HSE06 run on hexagonal Al5InN6Zr12 in P-62m (remark: doubtful: it includes the strain energy of another functional's geometry) finished: E_f = -1.2 eV/atom
HSE06 run on tetragonal ordered W2.5Mo0.5Al in P-4m2 finished: E_f = -0.1 eV/atom
WC run on Rb2CaSn in Cmcm (remark: doubtful: it includes the strain energy of another functional's geometry) finished: E_f = -0.1 eV/atom
r2SCAN run on hexagonal CSi2Ti6 in P-62m finished: E_f = -0.7 eV/atom
PET-OMat-S (machine-learned potential) run on tetragonal ordered Cs1.5K0.5In3 in I-4m2 finished: E_f = -0.1 eV/atom
PET-MAD-S 1.6 (machine-learned potential) run on triclinic ordered PdSe0.25S0.75 in P-1 finished: E_f = -0.5 eV/atom
rVV10 run on orthorhombic ordered SnTe1.5S0.5 in Fmm2 finished: E_f = -0.1 eV/atom
HSE06 run on monoclinic Ba4CaGe4Mg3 in Pm finished: E_f = -0.6 eV/atom
PBEsol run on FeCoPd2AsP in I212121 finished: E_f = -0.5 eV/atom
PET-MAD-S 1.6 (machine-learned potential) run on cubic LiNbOsSn in F-43m finished: E_f = -0.3 eV/atom
WC run on orthorhombic Cu3Ga3HfTi2 in Amm2 (remark: doubtful: it includes the strain energy of another functional's geometry) finished: E_f = -0.3 eV/atom
LDA run on rhombohedral BaNi3 in R-3m (remark: doubtful: it includes the strain energy of another functional's geometry) finished: E_f = 0.0 eV/atom
SevenNet-l3i5 (machine-learned potential) run on tetragonal AgGeInO4 in I-4 finished: E_f = -1.2 eV/atom
r2SCAN run on tetragonal As2Ir2Sr in I4/mmm finished: E_f = -0.7 eV/atom
AM05 run on HfZrPd12In2 in I4/mmm (remark: doubtful: it includes the strain energy of another functional's geometry) finished: E_f = -0.7 eV/atom
PBEsol run on Hf5TaRu6 in Immm finished: E_f = -0.7 eV/atom
PBEsol run on triclinic O16Ti5V3 in P1 finished: E_f = -2.8 eV/atom
OFR2 run on orthorhombic NbO7Y3 in C222_1 finished: E_f = -3.5 eV/atom
SevenNet-l3i5 (machine-learned potential) run on Hf3Zr3TiN7 in I4mm finished: E_f = -1.7 eV/atom
r2SCAN run on monoclinic As8MoNb2Ta in Pm finished: E_f = -0.5 eV/atom
HSE06 run on AlNbO4 in C2/c finished: E_f = -2.9 eV/atom
vdW-DF-C09 run on hexagonal Ge3Ni6SiTi in P-6m2 (remark: doubtful: it includes the strain energy of another functional's geometry) finished: E_f = -0.4 eV/atom
BEEF-vdW run on TaNbMo2 in Cmm2 (remark: doubtful: it includes the strain energy of another functional's geometry) finished: E_f = -0.1 eV/atom
MACE-MPA-0 (machine-learned potential) run on tetragonal AgAuLa4Ni8Sb6 in I-42m finished: E_f = -0.6 eV/atom
PET-OMat-S (machine-learned potential) run on tetragonal CoFe5Rh2 in I4/mmm finished: E_f = 0.0 eV/atom
r2SCAN run on rhombohedral GeSbTe3 in R3m, 2D form, layer count 1 (remark: doubtful: it includes the strain energy of another functional's geometry) finished: E_f = 0.0 eV/atom
r2SCAN run on cubic Fe6GaGe in Fm-3m finished: E_f = -0.1 eV/atom
PET-MAD-S 1.6 (machine-learned potential) run on monoclinic Ga3PdSn in P2_1/m finished: E_f = -0.2 eV/atom
r2SCAN+D3(BJ) run on orthorhombic As2CsNaPt in Cmcm (remark: doubtful: it includes the strain energy of another functional's geometry) finished: E_f = -0.6 eV/atom
r2SCAN run on tetragonal PbTe3 in P4/nmm finished: E_f = -0.2 eV/atom
PBEsol run on tetragonal Cu2Ti3W in P4/mmm finished: E_f = -0.1 eV/atom
r2SCAN run on cubic N2O6Zn in Pa-3 finished: E_f = -0.6 eV/atom [measured: formation enthalpy = -483.7 kJ/mol (298 K)]